First-principles data

Formula  Space group  System  Method  Remark  Result
Cu  Fm-3m  Ti_Cu + O_i defect complex, cell with 108 lattice sites, defect–defect distance 1.82 Å, 4 bridging host atoms, O 5-fold coordinated to Cu  PBEsol on rescaled r²SCAN geometries  not checked against measurements  binding energy E_b (positive values indicate an attractive interaction) 1.311 eV
one Sn atom on free-standing graphene with a divacancy whose 4 rim atoms are replaced by N  -  -  r²SCAN+rVV10  this method missed its lab check  binding energy at the most stable site, relative to the free atom (positive = bound) 5.36 eV; E_TS (through-sheet penetration, free atom = 0) -2.05 eV; energy of the Sn atom at its global minimum site, bulk Sn as reference -1.97 eV; formation energy of the pass-through transition state, referenced to bulk Sn 1.34 eV; relative energy of the deepest site (zero: adatom on pristine sheet) -4.90 eV; energy change from an adatom on the pristine sheet to the transition state for crossing the sheet -1.59 eV
one Ag atom adsorbed on 4% biaxially tensile-strained free-standing pristine graphene  -  -  HSE06+rVV10 on r²SCAN+rVV10 geometries  the same calculation in r2SCAN+rVV10 missed its lab check  binding energy at the most stable site, relative to the free atom (positive = bound) 0.18 eV; E_TS (through-sheet penetration, free atom = 0) 10.11 eV
single Ga atom on S-deficient freestanding monolayer 1T-TiS2, one S atom removed from the top surface  -  -  r²SCAN+rVV10  this method missed its lab check  binding energy at the most stable site, relative to the free atom (positive = bound) 2.99 eV; E_TS (through-sheet penetration, free atom = 0) -0.82 eV; energy of the Ga atom at its global minimum site, bulk Ga as reference 0.04 eV; formation energy of the pass-through transition state, referenced to bulk Ga 2.21 eV; relative energy of the deepest site (zero: adatom on pristine sheet) 0.00 eV; energy change from an adatom on the pristine sheet to the transition state for crossing the sheet 2.17 eV
one Re atom on free-standing pristine monolayer 1T-PtSe2  -  -  HSE06+rVV10 on r²SCAN+rVV10 geometries  the same calculation in r2SCAN+rVV10 missed its lab check; a second code binds it more weakly  binding energy at the most stable site, relative to the free atom (positive = bound) 4.14 eV
single Bi atom on free-standing ML h-BN with an B-rich 5-7 tilt grain boundary (B-B bonds, misorientation 21.8°)  -  -  HSE06+rVV10 on r²SCAN+rVV10 geometries  the same calculation in r2SCAN+rVV10 missed its lab check  binding energy at the most stable site, relative to the free atom (positive = bound) 0.28 eV; E_TS (through-sheet penetration, free atom = 0) 7.55 eV; relative energy of the deepest site (zero: adatom on pristine sheet) -0.10 eV; energy change from an adatom on the pristine sheet to the transition state for crossing the sheet 7.73 eV
Ir  Fm-3m  H-O pair, with H interstitial and O substituting off-center for Ir,, 108-site cell, pair separation 2.38 Å, no common host neighbours, H with 3 and O with 3 Ir neighbours  DFT-r2SCAN  not checked against measurements; may include binding to the vacancy beside O  binding energy E_b (positive values indicate an attractive interaction) 0.988 eV
one Cr atom on free-standing monolayer 1T-PtSe2 with one Se vacancy in the upper face  -  -  RPBE on r²SCAN+rVV10 geometries  the same calculation in r2SCAN+rVV10 missed its lab check; a lower state that displaces an atom of the sheet isn't counted  binding energy at the most stable site, relative to the free atom (positive = bound) 2.76 eV; relative energy of the deepest site (zero: adatom on pristine sheet) -1.63 eV